DFT results

Formula & Space group & Case & Functional & Remark & E$_f$ [eV] \\
\hline
MoFr$_2$Cl$_6$ & Fm$\bar{3}$m, no. 225 & neutral Fr vacancy (V$_{\mathrm{Fr}}$), 36-atom supercell, referenced to the pure elements & r2SCAN meta-GGA & doubtful: the cells may differ in a second way, such as a distortion that only some of them made, so their differences needn't come from the stated change & 4.27 \\
Nb8CN3 & P-3m1 & neutral C vacancy, 48-atom cell, from the pure elements & DFT (PBEsol) & - & 3.01 \\
Al$_8$P$_2$As$_3$Sb$_3$ & Cm, no. 8 & neutral As vacancy (V$_{\mathrm{As}}$) (site 2 of 3), 32-atom supercell, referenced to the pure elements & DFT (PBEsol) & - & 3.56 \\
Mo$_6$Ta$_5$Hf & Immm, no. 71 & neutral Ta vacancy (V$_{\mathrm{Ta}}$) (site 3 of 3), 24-atom supercell, referenced to the pure elements & r2SCAN meta-GGA & - & 4.88 \\
CaScPt2Al & I-4m2 & neutral H interstitial, 25-atom cell, from the pure elements & SOGGA & doubtful: it includes the strain energy of another functional's geometry & -0.17 \\
In2Al2P3As & Fmm2 & neutral Al-on-In antisite, 32-atom cell, from the pure elements & MS1 & doubtful: it includes the strain energy of another functional's geometry & -1.01 \\
BaMoO3 & R-3m & neutral O vacancy (site 2 of 2), 30-atom cell, from the pure elements & DFT (PBEsol) & doubtful & 4.40 \\
In$_2$CdSe$_4$ & I$\bar{4}$2m, no. 121 & neutral In-on-Cd antisite (In$_{\mathrm{Cd}}$), 28-atom supercell, referenced to the pure elements & r2SCAN meta-GGA & - & 0.92 \\
InCu$_2$ & Fd$\bar{3}$m, no. 227 & neutral B interstitial (B$_{\mathrm{i}}$), In-rich case, periodic cell with 24 atoms & vdW-DF2 & doubtful: it includes the strain energy of another functional's geometry & 3.70 \\
Sn$_2$LaBa$_3$O$_9$ & P$\bar{3}$m1, no. 164 & neutral La-on-Ba antisite (La$_{\mathrm{Ba}}$) (site 2 of 2), 30-atom supercell, referenced to the pure elements & r2SCAN+rVV10 & - & -2.44 \\
BaAu$_2$GeSn & P4/nmm, no. 129 & neutral Ba interstitial (Ba$_{\mathrm{i}}$), 30-atom supercell, referenced to the pure elements & r2SCAN+D3(BJ)-ATM & - & 2.21 \\
Zn$_8$Hf$_3$Sc & P3m1, no. 156 & neutral Zn-on-Hf antisite (Zn$_{\mathrm{Hf}}$) (next to 3 Hf, 1 Sc and 12 Zn), 36-atom supercell, referenced to the pure elements & DFT (PBEsol) & - & 0.36 \\
MnHf$_5$Sb$_2$ & C2/c, no. 15 & neutral Hf vacancy (V$_{\mathrm{Hf}}$) (15-fold site), 32-atom supercell, referenced to the pure elements & SevenNet-l3i5 (machine-learned potential) & - & 1.99 \\
Co$_5$Fe$_{11}$ & P4/mmm, no. 123 & neutral Co vacancy (V$_{\mathrm{Co}}$) (site 1 of 3), Fe-rich case, periodic cell with 32 atoms & DFT (PBEsol) & - & 2.06 \\
AlNiFeTi & F$\bar{4}$3m, no. 216 & neutral Fe-on-Ti antisite (Fe$_{\mathrm{Ti}}$), 32-atom supercell, referenced to the pure elements & r2SCAN+rVV10 & - & 1.01 \\
Cs$_3$PS$_3$ & R3m, no. 160 & neutral Cs vacancy (V$_{\mathrm{Cs}}$), 28-atom supercell, referenced to the pure elements & HSE06 hybrid DFT & - & 2.13 \\
Sr2SnI6 & R-3m & neutral Sn interstitial, 36-atom cell, from the pure elements & r2SCAN+D3(BJ) & - & 3.06 \\
Al$_4$NiY & P2$_1$/m, no. 11 & neutral Ni vacancy (V$_{\mathrm{Ni}}$), 24-atom supercell, referenced to the pure elements & r2SCAN meta-GGA & - & 2.16 \\
keatite (SiO$_2$) & - & neutral O vacancy (V$_{\mathrm{O}}$) (site 1 of 3), Si-rich case, periodic cell with 36 atoms & DFT (PBEsol) & - & 1.19 \\
Ti6MoCu & I4/mmm & neutral Cu vacancy, 32-atom cell, from the pure elements & optPBE-vdW & doubtful: it includes the strain energy of another functional's geometry & 1.52 \\
V$_2$SiN$_2$S$_2$ & P$\bar{6}$m2, no. 187 & neutral Si-on-S antisite (Si$_{\mathrm{S}}$), 28-atom supercell, referenced to the pure elements & r2SCAN meta-GGA & - & 3.14 \\
CsMg4As3 & P4/mmm & neutral Cs vacancy, 32-atom cell, from the pure elements & SevenNet-l3i5 (machine-learned potential) & - & 1.88 \\
SnIn$_4$Mg$_7$ & P$\bar{3}$m1, no. 164 & neutral In vacancy (V$_{\mathrm{In}}$) (site 1 of 2), 48-atom supercell, referenced to the pure elements & r2SCAN+D3(BJ) & doubtful & 1.17 \\
Al$_4$NiIrRu$_2$ & R$\bar{3}$m, no. 166 & neutral Ir vacancy (V$_{\mathrm{Ir}}$), 32-atom supercell, referenced to the pure elements & r2SCAN meta-GGA & - & 2.91 \\